DFT results

compound & symmetry & functional & average volume per atom [Å3/atom] \\
\hline
monoclinic Sc4BiSbS2 & C2/c & vdW-DF3-opt2 & 22 \\